Relaxed structures from a DFT study of Sc on Si's site at the C core of the basal 90° Shockley partial in SiC (P63mc)

They can include metastable forms and reference structures, such as a clean host or a free molecule. Learned potentials proposed many of the starting structures, and made any amorphous part.

The defect in the dipole's cell (C448ScSi447, net moment 1 μB), relaxed in r2SCAN:
896
Lattice="19.5304 -20.1947 -1.4829 17.7455 20.1947 1.5496 0 0 12.3107" pbc="T T T"
C 7.003 -2.983 -0.084
Si 5.325 -2.255 -0.104
C 19.087 -17.971 -0.039
Si 20.888 -17.347 -0.042
C 20.976 -15.452 -0.016
C 15.686 -15.423 -0.016
Si 17.462 -14.799 -0.011
Si 22.773 -14.83 -0.01
C 17.497 -12.907 0.011
C 22.811 -12.922 0.018
Si 15.737 -12.273 0.013
Si 21.042 -12.288 0.018
Si 26.386 -12.31 0.039
C 10.429 -10.413 0.025
C 15.735 -10.395 0.033
C 21.05 -10.391 0.038
C 26.394 -10.39 0.049
Si 13.963 -9.775 0.034
Si 19.273 -9.76 0.04
Si 24.618 -9.748 0.047
C 8.647 -7.95 0.007
C 29.972 -7.824 0.05
Si 10.419 -7.352 0.04
C 31.809 -5.316 0.026
Si 6.931 -4.852 -0.032
Si 28.178 -4.586 0.035
C 33.726 -2.811 -0.01
C 28.168 -2.607 0
Si 31.96 -2.155 -0.024
C 13.941 -7.898 0.053
C 19.251 -7.863 0.061
C 24.613 -7.829 0.064
Si 15.697 -7.256 0.062
Si 21.022 -7.232 0.066
Si 26.398 -7.183 0.065
C 10.41 -5.506 0.066
C 15.646 -5.374 0.087
C 20.971 -5.339 0.088
C 26.383 -5.258 0.079
Si 12.137 -4.814 0.088
Si 17.393 -4.727 0.092
Si 22.739 -4.696 0.095
C 12.082 -2.933 0.138
C 17.283 -2.835 0.117
C 22.628 -2.8 0.125
Si 15.485 -2.217 0.128
Si 20.798 -2.189 0.12
Si 26.233 -2.088 0.131
C 20.592 -0.304 0.139
Si 18.78 0.324 0.131
Si 10.313 -2.407 0.162
C 15.27 -0.334 0.155
Si 13.441 0.286 0.202
Si 24.053 0.376 0.193
C 25.864 -0.222 0.302
C 9.887 -0.586 0.459
C 8.292 -0.565 1.104
C 29.599 -0.197 1.303
C 4.421 -2.886 1.442
Si 7.882 -2.389 1.443
Si 2.701 -2.218 1.446
C 2.905 -0.324 1.405
Si 4.731 0.289 1.359
Si 31.407 0.394 1.428
C 4.872 2.181 1.399
Si 6.714 2.752 1.42
Si 18.238 -17.331 1.503
C 23.648 -15.474 1.525
C 18.323 -15.441 1.524
Si 14.834 -14.772 1.527
Si 20.108 -14.813 1.528
C 14.856 -12.892 1.549
Si 7.766 -7.346 1.539
C 7.777 -5.493 1.523
C 30.991 -2.758 1.529
Si 34.661 -2.188 1.523
Si 29.202 -2.064 1.501
C 34.862 -0.292 1.487
Si 36.672 0.333 1.497
C 10.621 2.035 1.522
C 31.58 2.278 1.498
Si 33.358 2.886 1.51
Si 28.169 3.027 1.527
C 6.81 4.675 1.484
C 28.181 4.87 1.541
Si 29.95 5.457 1.539
C 8.625 7.245 1.538
C 12.21 9.785 1.547
Si 10.43 10.436 1.542
C 15.798 12.31 1.529
C 21.098 12.282 1.533
Si 17.582 12.931 1.526
Si 22.87 12.887 1.534
Si 12.24 12.972 1.527
C 17.638 14.824 1.504
C 22.904 14.76 1.51
Si 14.095 15.483 1.501
Si 19.43 15.45 1.498
C 19.542 17.347 1.465
Si 17.801 17.994 1.466
C 20.148 -12.913 1.552
C 25.486 -12.943 1.572
Si 13.093 -12.267 1.551
Si 18.383 -12.282 1.554
Si 23.713 -12.298 1.563
C 13.088 -10.403 1.569
C 18.388 -10.393 1.575
C 23.723 -10.389 1.581
Si 11.313 -9.802 1.567
Si 16.614 -9.763 1.576
Si 21.942 -9.756 1.582
Si 27.291 -9.75 1.592
C 11.302 -7.943 1.579
C 16.589 -7.874 1.597
C 21.927 -7.851 1.601
C 27.295 -7.818 1.6
Si 13.054 -7.293 1.595
Si 18.352 -7.242 1.603
Si 23.706 -7.212 1.606
Si 29.079 -7.177 1.588
C 13.019 -5.422 1.623
C 18.298 -5.355 1.626
C 23.666 -5.31 1.627
C 29.09 -5.237 1.575
Si 9.54 -4.911 1.608
Si 14.753 -4.75 1.632
Si 20.055 -4.715 1.632
Si 25.446 -4.651 1.63
Si 30.921 -4.664 1.562
C 21.261 2.229 1.647
C 26.437 2.389 1.638
Si 12.323 2.762 1.638
Si 17.712 2.838 1.642
Si 22.992 2.881 1.645
C 12.249 4.676 1.604
C 17.625 4.727 1.612
C 22.928 4.762 1.611
Si 8.629 5.306 1.564
Si 14.025 5.33 1.604
Si 19.385 5.366 1.608
Si 24.667 5.435 1.596
C 14 7.242 1.578
C 19.345 7.258 1.583
C 24.647 7.302 1.578
C 29.955 7.323 1.559
Si 12.209 7.869 1.57
Si 17.561 7.88 1.579
Si 22.871 7.897 1.579
Si 28.181 7.927 1.563
C 17.552 9.771 1.557
C 22.858 9.767 1.563
Si 15.776 10.406 1.55
Si 21.089 10.398 1.556
Si 26.397 10.384 1.567
C 9.552 -3.083 1.677
C 14.658 -2.861 1.665
C 19.942 -2.821 1.656
C 25.357 -2.747 1.667
Si 12.872 -2.259 1.686
Si 18.131 -2.202 1.657
Si 23.492 -2.162 1.668
C 17.936 -0.317 1.671
C 23.237 -0.281 1.719
Si 16.117 0.31 1.685
Si 21.427 0.34 1.682
C 15.958 2.202 1.653
C 12.599 -0.385 1.766
Si 10.735 0.201 1.867
Si 26.617 0.549 1.876
Si 7.417 0.195 2.747
Si 28.84 0.556 2.813
C 5.567 -0.395 2.873
C 7.427 2.029 2.93
C 19.088 -17.971 3.041
Si 20.889 -17.347 3.04
Si 6.93 -4.849 3.046
C 6.998 -2.979 2.995
Si 5.31 -2.268 2.972
C 32.219 -0.264 2.979
Si 2.058 0.318 2.955
Si 34.027 0.352 3.022
C 2.216 2.209 2.977
C 34.195 2.24 3.047
C 29.009 2.396 3.044
Si 4.032 2.821 2.967
Si 30.768 2.951 3.045
Si 5.93 5.328 3.025
C 14.971 14.842 3.044
C 20.282 14.804 3.043
Si 22.064 15.418 3.038
Si 16.774 15.464 3.039
C 16.884 17.363 3.012
C 20.976 -15.452 3.063
C 15.686 -15.423 3.061
Si 17.462 -14.799 3.066
Si 22.774 -14.83 3.068
C 17.497 -12.907 3.089
C 22.811 -12.922 3.096
Si 15.737 -12.272 3.091
Si 21.042 -12.288 3.095
Si 26.386 -12.311 3.122
C 10.429 -10.413 3.102
C 15.736 -10.395 3.111
C 21.051 -10.391 3.116
C 26.395 -10.391 3.127
Si 13.963 -9.775 3.112
Si 19.273 -9.76 3.118
Si 24.618 -9.749 3.124
C 8.648 -7.95 3.084
C 13.942 -7.898 3.131
C 19.251 -7.863 3.139
C 24.614 -7.83 3.141
C 29.972 -7.824 3.128
Si 10.42 -7.351 3.117
Si 15.697 -7.257 3.139
Si 21.022 -7.232 3.144
Si 26.398 -7.183 3.142
C 10.412 -5.506 3.143
C 31.809 -5.316 3.104
Si 28.178 -4.586 3.112
C 33.726 -2.811 3.068
C 28.168 -2.607 3.078
Si 31.96 -2.155 3.054
C 14.947 4.71 3.15
C 9.531 4.793 3.103
C 25.551 4.833 3.136
C 30.811 4.819 3.072
Si 11.316 5.312 3.129
Si 16.715 5.353 3.146
Si 22.035 5.385 3.145
Si 27.303 5.472 3.091
C 11.33 7.244 3.11
C 16.678 7.253 3.121
C 22.001 7.268 3.122
C 27.297 7.329 3.1
Si 9.531 7.856 3.091
Si 14.887 7.871 3.114
Si 20.222 7.885 3.119
Si 25.522 7.917 3.113
C 9.537 9.791 3.081
C 14.884 9.774 3.093
C 20.209 9.768 3.098
C 25.512 9.774 3.106
Si 13.105 10.416 3.086
Si 18.438 10.403 3.092
Si 23.738 10.388 3.099
C 13.126 12.331 3.068
C 18.455 12.299 3.069
C 23.739 12.259 3.079
Si 14.918 12.943 3.064
Si 20.232 12.917 3.067
C 15.647 -5.376 3.165
C 20.971 -5.339 3.166
C 26.383 -5.258 3.157
Si 12.136 -4.812 3.166
Si 17.394 -4.727 3.17
Si 22.739 -4.696 3.173
C 12.084 -2.929 3.215
C 17.285 -2.836 3.195
C 22.628 -2.8 3.202
Si 10.319 -2.382 3.241
Si 15.487 -2.219 3.206
Si 20.798 -2.189 3.198
Si 26.233 -2.087 3.208
C 15.273 -0.336 3.234
C 20.592 -0.304 3.217
Si 18.78 0.324 3.209
C 13.271 2.165 3.207
C 18.621 2.215 3.185
C 23.875 2.261 3.19
Sc 9.503 2.601 3.233
Si 15.032 2.815 3.188
Si 20.365 2.853 3.181
Si 25.573 2.976 3.175
C 20.285 4.738 3.152
Si 13.44 0.276 3.282
Si 24.052 0.375 3.27
C 25.863 -0.222 3.379
C 9.897 -0.538 3.555
C 8.3 -0.547 4.17
C 29.598 -0.197 4.38
Si 4.736 0.286 4.44
C 4.422 -2.884 4.528
Si 7.885 -2.381 4.518
Si 2.702 -2.217 4.527
C 2.908 -0.323 4.489
Si 31.407 0.394 4.506
C 4.883 2.179 4.516
Si 6.723 2.749 4.49
C 19.542 17.346 4.545
Si 17.801 17.993 4.545
C 17.988 19.889 4.519
Si 18.238 -17.331 4.582
C 23.649 -15.472 4.605
C 18.322 -15.441 4.602
Si 14.833 -14.772 4.604
Si 20.108 -14.812 4.606
C 14.856 -12.892 4.626
C 20.148 -12.913 4.63
Si 13.092 -12.267 4.628
Si 18.383 -12.281 4.631
Si 23.712 -12.299 4.641
C 13.088 -10.403 4.646
Si 11.313 -9.802 4.644
Si 7.766 -7.346 4.616
C 7.778 -5.492 4.599
Si 30.921 -4.665 4.639
C 30.991 -2.758 4.606
Si 34.661 -2.187 4.601
Si 29.202 -2.064 4.578
C 34.862 -0.292 4.566
Si 36.672 0.333 4.576
C 31.58 2.278 4.576
Si 33.358 2.887 4.588
Si 28.169 3.027 4.604
C 6.813 4.671 4.561
C 28.181 4.87 4.619
Si 8.631 5.307 4.623
Si 29.95 5.457 4.616
C 8.626 7.244 4.645
C 29.955 7.323 4.636
Si 12.21 7.868 4.646
Si 28.181 7.927 4.641
C 12.21 9.785 4.63
C 17.552 9.771 4.634
C 22.858 9.767 4.64
Si 10.43 10.435 4.619
Si 15.776 10.406 4.628
Si 21.089 10.398 4.634
Si 26.398 10.385 4.644
C 15.798 12.31 4.607
C 21.098 12.283 4.611
Si 17.582 12.93 4.604
Si 22.87 12.888 4.613
Si 12.241 12.972 4.605
C 17.638 14.824 4.582
C 22.903 14.762 4.588
Si 19.43 15.45 4.577
Si 14.095 15.483 4.579
C 25.484 -12.947 4.651
C 18.387 -10.393 4.652
C 23.724 -10.39 4.659
Si 16.614 -9.763 4.654
Si 21.942 -9.757 4.66
Si 27.292 -9.751 4.669
C 11.302 -7.943 4.656
C 16.589 -7.874 4.675
C 21.928 -7.851 4.679
C 27.295 -7.819 4.678
Si 13.054 -7.293 4.672
Si 18.352 -7.243 4.681
Si 23.706 -7.213 4.684
Si 29.079 -7.177 4.666
C 13.02 -5.422 4.7
C 18.298 -5.355 4.705
C 23.666 -5.311 4.705
C 29.09 -5.238 4.653
Si 9.54 -4.908 4.68
Si 14.755 -4.753 4.709
Si 20.056 -4.715 4.71
Si 25.446 -4.652 4.707
C 9.555 -3.078 4.747
C 14.662 -2.866 4.743
C 19.942 -2.821 4.734
C 25.357 -2.747 4.745
Si 18.131 -2.202 4.736
Si 23.492 -2.162 4.746
C 15.96 2.201 4.733
C 21.261 2.229 4.725
C 26.437 2.389 4.715
Si 17.714 2.838 4.72
Si 22.992 2.881 4.723
C 12.249 4.668 4.682
C 17.626 4.727 4.69
C 22.928 4.762 4.688
Si 14.025 5.328 4.682
Si 19.385 5.366 4.686
Si 24.667 5.435 4.674
C 13.999 7.241 4.657
C 19.345 7.259 4.661
C 24.647 7.302 4.655
Si 17.562 7.88 4.656
Si 22.871 7.897 4.657
Si 12.879 -2.266 4.765
C 17.937 -0.317 4.75
C 23.236 -0.281 4.797
Si 16.119 0.309 4.764
Si 21.427 0.34 4.76
Si 12.354 2.752 4.766
C 12.612 -0.4 4.85
C 10.688 2.003 4.942
Si 10.756 0.171 5.019
Si 26.616 0.549 4.952
Si 7.495 0.207 5.816
C 5.611 -0.362 5.948
Si 28.84 0.556 5.89
Si 5.327 -2.254 6.049
Si 2.059 0.321 6.036
C 7.694 2.103 6.019
C 19.087 -17.97 6.119
Si 20.888 -17.345 6.118
C 20.976 -15.451 6.141
C 15.685 -15.423 6.139
Si 17.461 -14.798 6.144
Si 22.774 -14.828 6.146
Si 6.932 -4.85 6.123
C 7.006 -2.98 6.071
C 33.726 -2.811 6.146
Si 31.959 -2.155 6.132
C 32.218 -0.264 6.057
Si 34.027 0.352 6.1
C 2.216 2.212 6.061
C 34.195 2.24 6.125
C 29.008 2.396 6.121
Si 4.032 2.824 6.055
Si 30.768 2.951 6.122
C 30.811 4.819 6.149
Si 5.93 5.326 6.101
C 13.126 12.331 6.147
C 18.456 12.299 6.147
Si 14.918 12.943 6.142
Si 20.232 12.918 6.145
C 14.971 14.842 6.121
C 20.283 14.805 6.122
Si 22.064 15.419 6.12
Si 16.774 15.464 6.117
C 16.884 17.363 6.09
C 17.497 -12.906 6.166
C 22.81 -12.921 6.174
Si 15.736 -12.272 6.168
Si 21.041 -12.287 6.173
Si 26.389 -12.321 6.196
C 10.429 -10.413 6.18
C 15.735 -10.395 6.188
C 21.051 -10.391 6.194
C 26.399 -10.398 6.204
Si 13.963 -9.775 6.189
Si 19.272 -9.76 6.196
Si 24.62 -9.752 6.202
C 8.647 -7.95 6.161
C 13.941 -7.898 6.208
C 19.251 -7.863 6.217
C 24.615 -7.832 6.219
C 29.973 -7.824 6.206
Si 10.419 -7.352 6.194
Si 15.697 -7.257 6.218
Si 21.023 -7.233 6.222
Si 26.399 -7.184 6.22
C 10.41 -5.505 6.219
C 15.647 -5.376 6.244
C 20.971 -5.339 6.244
C 26.383 -5.259 6.235
C 31.808 -5.315 6.181
Si 12.138 -4.816 6.244
Si 17.394 -4.728 6.248
Si 28.177 -4.586 6.19
C 28.167 -2.607 6.155
C 9.536 4.621 6.19
C 14.951 4.712 6.229
C 20.285 4.738 6.23
C 25.551 4.833 6.213
Si 11.327 5.29 6.205
Si 16.718 5.355 6.224
Si 22.035 5.385 6.223
Si 27.303 5.472 6.169
C 11.313 7.222 6.185
C 16.679 7.254 6.199
C 22.001 7.268 6.2
C 27.297 7.329 6.178
Si 9.53 7.868 6.172
Si 14.888 7.87 6.192
Si 20.222 7.885 6.197
Si 25.522 7.917 6.19
C 9.539 9.794 6.161
C 14.884 9.773 6.171
C 20.209 9.768 6.176
C 25.512 9.774 6.184
Si 13.106 10.416 6.165
Si 18.438 10.403 6.17
Si 23.738 10.389 6.176
C 23.739 12.26 6.157
Si 22.739 -4.696 6.25
C 12.085 -2.936 6.294
C 17.286 -2.836 6.274
C 22.628 -2.8 6.28
Si 10.318 -2.41 6.324
Si 15.488 -2.219 6.285
Si 20.798 -2.189 6.276
Si 26.233 -2.088 6.286
C 15.277 -0.337 6.315
C 20.593 -0.305 6.295
Si 18.78 0.324 6.287
Si 24.052 0.375 6.348
C 13.313 2.171 6.309
C 18.621 2.215 6.264
C 23.876 2.261 6.268
Si 9.594 2.674 6.251
Si 15.055 2.819 6.278
Si 20.366 2.853 6.259
Si 25.574 2.976 6.252
Si 13.45 0.28 6.362
C 25.864 -0.222 6.457
C 9.898 -0.591 6.632
C 8.307 -0.563 7.255
C 29.597 -0.197 7.458
Si 4.756 0.292 7.515
C 4.43 -2.877 7.601
Si 7.885 -2.392 7.598
Si 2.707 -2.214 7.603
C 2.92 -0.319 7.563
C 34.862 -0.292 7.644
Si 31.406 0.395 7.583
C 4.932 2.183 7.576
Si 6.785 2.766 7.577
C 6.82 4.675 7.64
C 19.543 17.347 7.624
Si 17.801 17.994 7.624
C 17.989 19.89 7.598
Si 18.235 -17.33 7.658
C 23.652 -15.472 7.68
C 18.321 -15.44 7.679
Si 14.833 -14.772 7.682
Si 20.106 -14.81 7.682
C 14.856 -12.892 7.704
C 20.147 -12.912 7.707
C 25.486 -12.947 7.727
Si 13.092 -12.267 7.706
Si 18.382 -12.281 7.709
Si 23.712 -12.298 7.718
C 13.088 -10.403 7.724
C 18.387 -10.393 7.73
C 23.724 -10.39 7.736
Si 11.313 -9.802 7.722
Si 16.613 -9.762 7.732
Si 21.943 -9.757 7.737
Si 27.292 -9.753 7.747
C 11.302 -7.943 7.733
Si 7.765 -7.348 7.694
Si 13.054 -7.294 7.75
Si 29.079 -7.177 7.743
C 7.776 -5.496 7.677
C 29.09 -5.238 7.73
Si 30.92 -4.664 7.717
C 30.99 -2.758 7.684
Si 34.661 -2.187 7.679
Si 29.201 -2.064 7.656
Si 36.672 0.335 7.654
C 31.579 2.278 7.653
Si 33.357 2.887 7.665
Si 28.169 3.027 7.681
C 28.181 4.87 7.696
Si 8.633 5.28 7.709
Si 29.95 5.457 7.694
C 8.637 7.218 7.708
C 13.996 7.239 7.734
C 19.346 7.259 7.739
C 24.647 7.302 7.733
C 29.955 7.323 7.714
Si 12.205 7.86 7.723
Si 17.562 7.88 7.735
Si 22.871 7.897 7.735
Si 28.181 7.927 7.718
C 12.208 9.778 7.705
C 17.553 9.772 7.713
C 22.858 9.767 7.718
Si 10.431 10.436 7.698
Si 15.777 10.406 7.706
Si 21.089 10.398 7.711
Si 26.397 10.384 7.721
C 15.799 12.31 7.685
C 21.099 12.283 7.689
Si 17.583 12.931 7.682
Si 22.87 12.888 7.691
Si 12.241 12.972 7.683
C 17.639 14.824 7.66
C 22.905 14.762 7.667
Si 14.095 15.483 7.657
Si 19.43 15.451 7.655
C 16.589 -7.874 7.753
C 21.928 -7.851 7.757
C 27.296 -7.82 7.755
Si 18.352 -7.242 7.759
Si 23.707 -7.214 7.761
C 13.02 -5.424 7.778
C 18.298 -5.355 7.783
C 23.667 -5.311 7.782
Si 9.539 -4.918 7.762
Si 14.752 -4.75 7.787
Si 20.056 -4.715 7.788
Si 25.446 -4.652 7.785
C 9.551 -3.094 7.83
C 14.655 -2.859 7.821
C 19.942 -2.821 7.812
C 25.357 -2.747 7.822
Si 12.868 -2.257 7.841
Si 18.131 -2.202 7.814
Si 23.493 -2.162 7.823
C 17.938 -0.317 7.829
Si 16.121 0.31 7.844
Si 21.428 0.34 7.837
C 10.52 2.083 7.85
C 15.97 2.202 7.819
C 21.262 2.229 7.802
C 26.437 2.389 7.793
Si 12.322 2.762 7.811
Si 17.72 2.838 7.803
Si 22.993 2.881 7.8
C 12.245 4.669 7.76
C 17.627 4.727 7.769
C 22.929 4.762 7.766
Si 14.027 5.327 7.759
Si 19.386 5.367 7.764
Si 24.667 5.435 7.751
C 12.587 -0.377 7.925
C 23.238 -0.281 7.874
Si 26.616 0.549 8.03
Si 10.707 0.185 8.062
Si 7.493 0.207 8.901
C 5.613 -0.361 9.028
Si 28.841 0.556 8.969
Si 5.328 -2.253 9.128
C 32.217 -0.264 9.134
Si 2.065 0.321 9.11
C 7.682 2.105 9.115
C 2.229 2.213 9.131
Si 4.053 2.825 9.123
C 19.086 -17.97 9.191
Si 20.886 -17.345 9.188
C 20.975 -15.45 9.215
C 15.685 -15.423 9.217
Si 17.461 -14.799 9.222
Si 22.773 -14.827 9.222
C 17.497 -12.906 9.244
C 22.81 -12.921 9.25
Si 15.737 -12.272 9.246
C 8.647 -7.951 9.239
Si 6.931 -4.851 9.201
C 7.005 -2.981 9.15
C 33.725 -2.811 9.223
C 28.167 -2.607 9.233
Si 31.959 -2.155 9.21
Si 34.026 0.353 9.177
C 34.192 2.24 9.201
C 29.008 2.396 9.199
Si 30.768 2.951 9.2
C 30.811 4.819 9.227
Si 5.932 5.328 9.183
Si 27.304 5.472 9.247
Si 9.531 7.859 9.248
C 9.538 9.788 9.236
C 14.884 9.772 9.248
Si 13.105 10.414 9.241
Si 18.439 10.404 9.247
C 13.126 12.329 9.224
C 18.457 12.3 9.225
C 23.738 12.258 9.235
Si 14.918 12.943 9.22
Si 20.233 12.919 9.223
C 14.971 14.841 9.199
C 20.285 14.807 9.199
Si 22.067 15.423 9.196
Si 16.774 15.464 9.194
C 16.884 17.363 9.168
Si 21.04 -12.287 9.25
Si 26.388 -12.319 9.275
C 10.429 -10.413 9.258
C 15.735 -10.395 9.266
C 21.05 -10.391 9.271
C 26.398 -10.397 9.282
Si 13.963 -9.775 9.267
Si 19.272 -9.76 9.273
Si 24.619 -9.752 9.28
C 13.941 -7.899 9.287
C 19.251 -7.863 9.294
C 24.615 -7.832 9.297
C 29.973 -7.824 9.282
Si 10.42 -7.354 9.273
Si 15.696 -7.256 9.295
Si 21.023 -7.232 9.299
Si 26.399 -7.184 9.298
C 10.412 -5.509 9.298
C 15.646 -5.374 9.321
C 20.971 -5.339 9.321
C 26.383 -5.258 9.312
C 31.808 -5.315 9.258
Si 12.137 -4.815 9.321
Si 17.393 -4.727 9.326
Si 22.739 -4.696 9.328
Si 28.177 -4.586 9.268
C 18.627 2.215 9.343
C 23.876 2.262 9.346
Si 9.549 2.692 9.311
Si 15.034 2.816 9.345
Si 20.37 2.853 9.337
Si 25.574 2.976 9.33
C 9.528 4.627 9.273
C 14.945 4.709 9.306
C 20.286 4.738 9.307
C 25.551 4.833 9.291
Si 11.324 5.29 9.289
Si 16.716 5.353 9.301
Si 22.036 5.385 9.301
C 11.313 7.219 9.265
C 16.676 7.252 9.276
C 22.001 7.269 9.277
C 27.298 7.329 9.256
Si 14.886 7.87 9.27
Si 20.223 7.885 9.274
Si 25.522 7.917 9.268
C 20.209 9.768 9.254
C 25.512 9.774 9.262
Si 23.738 10.388 9.254
C 12.083 -2.932 9.371
C 17.283 -2.835 9.351
C 22.628 -2.8 9.358
Si 10.316 -2.406 9.396
Si 15.484 -2.217 9.362
Si 20.799 -2.189 9.353
Si 26.233 -2.088 9.364
C 15.267 -0.333 9.39
C 20.594 -0.305 9.373
Si 13.433 0.281 9.438
Si 18.783 0.324 9.365
Si 24.053 0.376 9.426
C 13.262 2.17 9.364
C 25.865 -0.222 9.535
C 9.897 -0.577 9.696
C 8.305 -0.56 10.334
C 29.597 -0.197 10.536
C 2.918 -0.319 10.64
Si 4.752 0.293 10.595
Si 18.238 -17.331 10.735
C 4.428 -2.877 10.679
Si 7.886 -2.39 10.677
Si 2.706 -2.214 10.681
Si 29.201 -2.064 10.734
C 34.862 -0.292 10.72
Si 36.672 0.334 10.729
Si 31.406 0.395 10.661
C 4.925 2.183 10.654
C 31.579 2.278 10.732
Si 6.775 2.765 10.667
Si 33.357 2.887 10.743
C 6.817 4.676 10.721
C 17.64 14.824 10.737
C 22.905 14.762 10.744
Si 14.095 15.483 10.734
Si 19.431 15.452 10.732
C 19.545 17.349 10.7
Si 17.803 17.995 10.7
C 17.993 19.891 10.673
C 23.646 -15.471 10.754
C 18.322 -15.441 10.756
Si 14.833 -14.772 10.76
Si 20.108 -14.812 10.76
C 14.856 -12.892 10.782
C 20.148 -12.913 10.785
C 25.482 -12.944 10.803
Si 13.093 -12.267 10.784
Si 18.383 -12.281 10.787
Si 23.711 -12.298 10.796
C 13.088 -10.403 10.802
C 18.387 -10.393 10.807
C 23.723 -10.389 10.814
Si 11.313 -9.802 10.8
Si 16.614 -9.762 10.809
Si 21.942 -9.756 10.815
Si 27.291 -9.75 10.825
C 11.302 -7.943 10.812
C 16.589 -7.874 10.831
C 21.928 -7.851 10.834
C 27.295 -7.818 10.832
Si 7.766 -7.348 10.772
Si 13.053 -7.294 10.828
Si 18.352 -7.242 10.836
Si 23.706 -7.213 10.839
Si 29.079 -7.177 10.821
C 7.777 -5.496 10.755
C 29.09 -5.238 10.808
Si 9.539 -4.917 10.838
Si 30.921 -4.664 10.795
C 30.99 -2.758 10.762
Si 34.661 -2.187 10.756
Si 28.169 3.027 10.76
C 12.243 4.672 10.839
C 17.626 4.727 10.845
C 22.929 4.762 10.844
C 28.181 4.87 10.774
Si 8.63 5.284 10.796
Si 14.025 5.328 10.839
Si 19.386 5.367 10.841
Si 24.667 5.435 10.829
Si 29.95 5.457 10.772
C 8.635 7.221 10.784
C 13.996 7.239 10.812
C 19.345 7.259 10.816
C 24.647 7.302 10.811
C 29.955 7.322 10.792
Si 12.204 7.86 10.804
Si 17.562 7.88 10.811
Si 22.871 7.897 10.813
Si 28.182 7.927 10.796
C 12.208 9.779 10.782
C 17.553 9.772 10.789
C 22.858 9.766 10.796
Si 10.431 10.436 10.774
Si 15.777 10.406 10.783
Si 21.089 10.398 10.789
Si 26.397 10.383 10.799
C 15.799 12.31 10.762
C 21.099 12.283 10.767
Si 17.583 12.931 10.759
Si 22.87 12.888 10.768
Si 12.241 12.972 10.759
C 13.019 -5.423 10.856
C 18.297 -5.355 10.86
C 23.667 -5.311 10.86
Si 14.752 -4.749 10.865
Si 20.055 -4.715 10.865
Si 25.446 -4.652 10.862
C 9.552 -3.091 10.904
C 14.653 -2.858 10.898
C 19.941 -2.821 10.889
C 25.357 -2.747 10.9
Si 12.865 -2.255 10.921
Si 18.13 -2.201 10.891
Si 23.493 -2.162 10.901
C 17.936 -0.317 10.904
Si 16.118 0.311 10.919
Si 21.428 0.34 10.915
C 10.508 2.089 10.877
C 15.963 2.202 10.883
C 21.263 2.229 10.881
C 26.437 2.389 10.871
Si 12.313 2.766 10.889
Si 17.716 2.838 10.874
Si 22.993 2.881 10.879
C 12.582 -0.374 11.005
C 23.238 -0.281 10.952
Si 10.698 0.192 11.138
Si 26.616 0.549 11.109
Si 7.486 0.209 11.984
Si 28.841 0.556 12.047
C 5.605 -0.363 12.107
C 32.218 -0.264 12.212
Si 2.057 0.321 12.185
C 7.674 2.103 12.196
C 2.21 2.212 12.201
Si 4.023 2.825 12.191
C 16.884 17.363 12.244
Si 34.027 0.352 12.254
C 34.195 2.24 12.279
C 29.008 2.396 12.277
Si 30.768 2.951 12.278
C 30.811 4.819 12.305
Si 5.927 5.329 12.263
Si 27.304 5.472 12.324
C 11.311 7.224 12.345
C 27.298 7.329 12.333
Si 9.528 7.87 12.324
Si 14.888 7.871 12.347
Si 25.522 7.917 12.346
C 9.538 9.795 12.311
C 14.884 9.774 12.325
C 20.209 9.768 12.331
C 25.512 9.774 12.34
Si 13.105 10.416 12.318
Si 18.438 10.404 12.325
Si 23.738 10.388 12.332
C 13.126 12.331 12.3
C 18.456 12.299 12.302
C 23.738 12.258 12.312
Si 14.918 12.943 12.297
Si 20.233 12.918 12.301
C 14.971 14.842 12.276
C 20.285 14.806 12.276
Si 22.067 15.422 12.273
Si 16.774 15.464 12.271
C 13.29 2.176 12.426
C 18.621 2.215 12.418
C 23.876 2.261 12.424
Si 9.562 2.688 12.383
Si 15.043 2.82 12.414
Si 20.366 2.853 12.414
Si 25.574 2.976 12.408
C 9.529 4.631 12.352
C 14.95 4.713 12.382
C 20.285 4.738 12.385
C 25.551 4.833 12.369
Si 11.322 5.294 12.372
Si 16.717 5.355 12.378
Si 22.035 5.385 12.379
C 16.678 7.254 12.353
C 22.001 7.268 12.355
Si 20.222 7.885 12.352
C 17.988 19.89 13.749
